At the r²SCAN-D4//ωB97X-D3(BJ) level, the gas-phase ligand exchange HfH2Cl2 + BH3 → HfH3Cl + BH2Cl (remark: not checked against measurements) shows a heat of reaction ΔH at 298 K of 121.8 kJ mol⁻¹.

According to r²SCAN-D4//ωB97X-D3(BJ), the bimolecular gas-phase exchange MoF₅ + TiCl₄ → MoClF₄ + TiCl₃F (remark: not checked against measurements) has a heat of reaction ΔH at 298 K of -28.1 kJ mol⁻¹.

According to CCSD(T)//ωB97X-D3(BJ), the bimolecular gas-phase exchange MoI₄ + Zn(C₂H₅)₂ → Mo(C₂H₅)I₃ + Zn(C₂H₅)I (remark: not checked against measurements) has a heat of reaction ΔH at 298 K of -56.7 kJ mol⁻¹.

According to CCSD(T)//ωB97X-D3(BJ), the homogeneous gas-phase protolytic reaction between ReF₆ and H₂O₂ producing Re(OOH)F₅ and HF (remark: the same calculation in ωB97M-V missed its lab check on transition metals' reaction enthalpies; strong spin-orbit coupling is left out) has a heat of reaction ΔH at 298 K of -35.5 kJ mol⁻¹.

At the PW6B95-D3(BJ)//ωB97X-D3(BJ) level, the gas-phase protolysis Cu(hfac)(vtms) + N2H4 → Cu(NH2NH)(vtms) + Hhfac (Hhfac: hexafluoroacetylacetone (enol), hfac: hexafluoroacetylacetonate, vtms: vinyltrimethylsilane, SiC5H12) (remark: the same calculation in ωB97M-V missed its lab check on transition metals' reaction enthalpies) shows a heat of reaction ΔH at 298 K of 160.0 kJ mol⁻¹.

At the CCSD(T)//ωB97X-D3(BJ) level, the homogeneous gas-phase protolytic reaction between TaH₃I₂ and H₂ producing TaH₄I and HI (remark: the same calculation in ωB97M-V missed its lab check on transition metals' reaction enthalpies) shows a heat of reaction ΔH at 298 K of 193.8 kJ mol⁻¹.

According to r²SCAN-D4//ωB97X-D3(BJ), the gas-phase ligand exchange MoO2(acac)2 + SiH2I2 → MoO2(acac)I + SiH2IOC(CH3)(CHC(CH3)(O)) (acac: acetylacetonate) (remark: not checked against measurements) has a heat of reaction ΔH at 298 K of 21.9 kJ mol⁻¹.

According to PBE0-D3(BJ)//ωB97X-D3(BJ), the gas-phase oxidative addition PtCl2(CO)2 + HF → PtHCl2F(CO)2 (remark: the same calculation in ωB97M-V missed its lab check on transition metals' reaction enthalpies) has a heat of reaction ΔH at 298 K of 183.0 kJ mol⁻¹.

At the PBE0-D3(BJ)//ωB97X-D3(BJ) level, the gas-phase ligand exchange SiHCl3 + SnCl4 → SiCl4 + SnHCl3 (remark: not checked against measurements) shows a heat of reaction ΔH at 298 K of -18.5 kJ mol⁻¹.

According to ωB97M-V//ωB97X-D3(BJ), the gas-phase ligand exchange Cu(dmap)2 + AlH(CH3)2 → CuH(dmap) + Al(dmap)(CH3)2 (dmap: 1-dimethylamino-2-propoxide) (remark: not checked against measurements) has a heat of reaction ΔH at 298 K of -90.3 kJ mol⁻¹, a ΔG_rxn (100 °C, 1 bar) of -93.8 kJ mol⁻¹, a ΔG_rxn (200 °C, 1 bar) of -95.9 kJ mol⁻¹, a ΔG_rxn (300 °C, 1 bar) of -98.1 kJ mol⁻¹ and a ΔG_rxn (400 °C, 1 bar) of -100.6 kJ mol⁻¹.

According to ωB97M-V//ωB97X-D3(BJ), the gas-phase reaction of IrH(PF₃)₃ with SiH₄ giving the oxidative-addition product IrH₂(SiH₃)(PF₃)₃ (remark: this method missed its lab check on transition metals' reaction enthalpies) has a heat of reaction ΔH at 298 K of -157.8 kJ mol⁻¹, a ΔG_rxn (100 °C, 1 bar) of -97.4 kJ mol⁻¹, a ΔG_rxn (200 °C, 1 bar) of -81.0 kJ mol⁻¹, a ΔG_rxn (300 °C, 1 bar) of -64.8 kJ mol⁻¹ and a ΔG_rxn (400 °C, 1 bar) of -48.7 kJ mol⁻¹.

At the ωB97M-V//ωB97X-D3(BJ) level, the gas-phase protonolysis SiCl(CH₃)₂(N(CH₃)₂) + HCl → SiCl₂(CH₃)(N(CH₃)₂) + CH₄ shows a heat of reaction ΔH at 298 K of -97.2 kJ mol⁻¹, a ΔG_rxn (100 °C, 1 bar) of -97.2 kJ mol⁻¹, a ΔG_rxn (200 °C, 1 bar) of -97.0 kJ mol⁻¹, a ΔG_rxn (300 °C, 1 bar) of -96.5 kJ mol⁻¹ and a ΔG_rxn (400 °C, 1 bar) of -95.9 kJ mol⁻¹.

At the CCSD(T)//ωB97X-D3(BJ) level, the abstraction Al(CH₃)₃(g) + Br(g) → Al(CH₂)(CH₃)₂(g) + HBr(g) shows a heat of reaction ΔH at 298 K of 42.6 kJ mol⁻¹.

At the CCSD(T)//ωB97X-D3(BJ) level, TiI₄ + SiF₂ → Ti(SiF₂I)I₃ (insertion, gas phase) (remark: the same calculation in ωB97M-V missed its lab check on transition metals' reaction enthalpies) shows a heat of reaction ΔH at 298 K of -49.3 kJ mol⁻¹.

According to ωB97M-V//ωB97X-D3(BJ), the gas-phase reaction MoCl5 + SiH3OH → Mo(OSiH3)Cl4 + HCl (second reactant: a molecular model of a lone silanol, in its smallest model; surface modeled: silica) (remark: not checked against measurements) has a heat of reaction ΔH at 298 K of -44.4 kJ mol⁻¹, a ΔG_rxn (100 °C, 1 bar) of -36.6 kJ mol⁻¹, a ΔG_rxn (200 °C, 1 bar) of -34.2 kJ mol⁻¹, a ΔG_rxn (300 °C, 1 bar) of -31.8 kJ mol⁻¹ and a ΔG_rxn (400 °C, 1 bar) of -29.4 kJ mol⁻¹.

According to PW6B95-D3(BJ)//ωB97X-D3(BJ), the gas-phase addition of HF to MoOCl₄ to form Mo(OH)Cl₄F (remark: not checked against measurements) has a heat of reaction ΔH at 298 K of 54.2 kJ mol⁻¹.

According to ωB97M-V//ωB97X-D3(BJ), the gas-phase protolysis Mo(OH)3Cl + H2O → Mo(OH)4 + HCl (remark: this method missed its lab check on transition metals' reaction enthalpies) has a heat of reaction ΔH at 298 K of 70.2 kJ mol⁻¹, a ΔG_rxn (100 °C, 1 bar) of 65.6 kJ mol⁻¹, a ΔG_rxn (200 °C, 1 bar) of 64.4 kJ mol⁻¹, a ΔG_rxn (300 °C, 1 bar) of 63.1 kJ mol⁻¹ and a ΔG_rxn (400 °C, 1 bar) of 61.7 kJ mol⁻¹.

At the CCSD(T)//ωB97X-D3(BJ) level, the homogeneous gas-phase protolytic reaction between Sn(CH₃)(OH)₃ and H₂O producing Sn(OH)₄ and CH₄ shows a heat of reaction ΔH at 298 K of -27.7 kJ mol⁻¹.

According to PW6B95-D3(BJ)//ωB97X-D3(BJ), the gas-phase ligand exchange SnCl2 + Al(N(CH3)2)3 → Sn(N(CH3)2)Cl + Al(N(CH3)2)2Cl (remark: not checked against measurements) has a heat of reaction ΔH at 298 K of -6.6 kJ mol⁻¹.

At the PW6B95-D3(BJ)//ωB97X-D3(BJ) level, the homogeneous gas-phase protolytic reaction between Ta(CH₃O)₃(NH₂)₂ and NH₃ producing Ta(CH₃O)₂(NH₂)₃ and CH₃OH (remark: the same calculation in ωB97M-V missed its lab check on transition metals' reaction enthalpies) shows a heat of reaction ΔH at 298 K of 57.3 kJ mol⁻¹.

At the r²SCAN-D4//ωB97X-D3(BJ) level, the gas-phase abstraction Rh(EtCp)(CO)2 + F → Rh(cyclo[C(CH2CH2)CHCHCHCH])(CO)2 + HF (remark: the same calculation in ωB97M-V missed its lab check on transition metals' reaction enthalpies) shows a heat of reaction ΔH at 298 K of -152.8 kJ mol⁻¹.

At the ωB97M-V//ωB97X-D3(BJ) level, the vapor-phase conversion of SiH(CH₃)₂(N(CH₃)₂) to SiH₂(CH₃)(N(CH₃)₂) through ligand exchange with BH₃ (coproduct BH₂CH₃) (remark: not checked against measurements) shows a heat of reaction ΔH at 298 K of -8.2 kJ mol⁻¹, a ΔG_rxn (100 °C, 1 bar) of -15.3 kJ mol⁻¹, a ΔG_rxn (200 °C, 1 bar) of -17.0 kJ mol⁻¹, a ΔG_rxn (300 °C, 1 bar) of -18.7 kJ mol⁻¹ and a ΔG_rxn (400 °C, 1 bar) of -20.4 kJ mol⁻¹.

According to PW6B95-D3(BJ)//ωB97X-D3(BJ), the homogeneous gas-phase protolytic reaction between Hf(NH₂)₂F₂ and NH₃ producing Hf(NH₂)₃F and HF (remark: the same calculation in ωB97M-V missed its lab check on transition metals' reaction enthalpies) has a heat of reaction ΔH at 298 K of 115.5 kJ mol⁻¹.

According to ωB97M-V//ωB97X-D3(BJ), the homogeneous gas-phase protolytic reaction between Hf(OH)₂I₂ and H₂O producing Hf(OH)₃I and HI (remark: this method missed its lab check on transition metals' reaction enthalpies) has a heat of reaction ΔH at 298 K of 9.2 kJ mol⁻¹, a ΔG_rxn (100 °C, 1 bar) of 5.0 kJ mol⁻¹, a ΔG_rxn (200 °C, 1 bar) of 3.4 kJ mol⁻¹, a ΔG_rxn (300 °C, 1 bar) of 1.5 kJ mol⁻¹ and a ΔG_rxn (400 °C, 1 bar) of -0.5 kJ mol⁻¹.

According to ωB97M-V//ωB97X-D3(BJ), the gas-phase silylation Rh(acac)(COD) + SiH₂Cl₂ → Rh(SiHCl₂)(COD) + Hacac (Hacac: acetylacetone (enol), acac: acetylacetonate, cod: 1,5-cyclooctadiene) (remark: not checked against measurements; an atom bridges the metal and another atom in the product) has a heat of reaction ΔH at 298 K of 91.3 kJ mol⁻¹, a ΔG_rxn (100 °C, 1 bar) of 78.6 kJ mol⁻¹, a ΔG_rxn (200 °C, 1 bar) of 75.4 kJ mol⁻¹, a ΔG_rxn (300 °C, 1 bar) of 72.2 kJ mol⁻¹ and a ΔG_rxn (400 °C, 1 bar) of 69.1 kJ mol⁻¹.

At the CCSD(T)//ωB97X-D3(BJ) level, the homogeneous gas-phase protolytic reaction between RuCl₄ and HI producing RuCl₃I and HCl (remark: the same calculation in ωB97M-V missed its lab check on transition metals' reaction enthalpies; a ground state's spin is unsure) shows a heat of reaction ΔH at 298 K of -48.9 kJ mol⁻¹.

At the CCSD(T)//ωB97X-D3(BJ) level, the protonolysis reaction WCl₆ + CH₃C(O)OH → W(CH₃C(O)O)Cl₅ + HCl in the gas phase (remark: the same calculation in ωB97M-V missed its lab check on transition metals' reaction enthalpies) shows a heat of reaction ΔH at 298 K of -6.9 kJ mol⁻¹.

According to r²SCAN-D4//ωB97X-D3(BJ), the gas-phase abstraction Ru(cod)(CO)3 + H → Ru(cyclo[CH2CH2CHCHCH2CHCHCH])(CO)3 + H2 (cod: 1,5-cyclooctadiene) (remark: the same calculation in ωB97M-V missed its lab check on transition metals' reaction enthalpies) has a heat of reaction ΔH at 298 K of -92.1 kJ mol⁻¹.

At the ωB97M-V//ωB97X-D3(BJ) level, gas-phase abstraction from Zn(C₂H₅)₂ by NH₂ to form Zn(C₂H₄)(C₂H₅) and NH₃ shows a heat of reaction ΔH at 298 K of -58.3 kJ mol⁻¹, a ΔG_rxn (100 °C, 1 bar) of -58.5 kJ mol⁻¹, a ΔG_rxn (200 °C, 1 bar) of -58.7 kJ mol⁻¹, a ΔG_rxn (300 °C, 1 bar) of -59.0 kJ mol⁻¹ and a ΔG_rxn (400 °C, 1 bar) of -59.4 kJ mol⁻¹.

According to PW6B95-D3(BJ)//ωB97X-D3(BJ), the homogeneous gas-phase protolytic reaction between AlCl₃ and CH₃CH₂OH producing Al(CH₃CH₂O)Cl₂ and HCl has a heat of reaction ΔH at 298 K of 14.3 kJ mol⁻¹.

At the ωB97M-V//ωB97X-D3(BJ) level, the gas-phase silylation reaction Mo(CH₂CHCH₂)₄ + Si₂H₆ → Mo(CH₂CHCH₂)₃(SiH₃) + SiH₃CH₂CHCH₂ (remark: not checked against measurements) shows a heat of reaction ΔH at 298 K of -1.9 kJ mol⁻¹, a ΔG_rxn (100 °C, 1 bar) of -24.7 kJ mol⁻¹, a ΔG_rxn (200 °C, 1 bar) of -29.9 kJ mol⁻¹, a ΔG_rxn (300 °C, 1 bar) of -34.8 kJ mol⁻¹ and a ΔG_rxn (400 °C, 1 bar) of -39.5 kJ mol⁻¹.

At the ωB97M-V//ωB97X-D3(BJ) level, Nb(CH₃)₃Cl₂ + SiCl₂ → Nb(SiCl₃)(CH₃)₃Cl (insertion, gas phase) (remark: this method missed its lab check on transition metals' reaction enthalpies) shows a heat of reaction ΔH at 298 K of -93.6 kJ mol⁻¹, a ΔG_rxn (100 °C, 1 bar) of -25.4 kJ mol⁻¹, a ΔG_rxn (200 °C, 1 bar) of -7.5 kJ mol⁻¹, a ΔG_rxn (300 °C, 1 bar) of 10.2 kJ mol⁻¹ and a ΔG_rxn (400 °C, 1 bar) of 27.5 kJ mol⁻¹.